DFT results

crystal  method  interface energy [J/m²]
Zr2Ni/CdTe(001) Schottky contact  DFT (r2SCAN)  0.01
CaAu5/Si(001) Schottky contact  DFT (r2SCAN)  0.29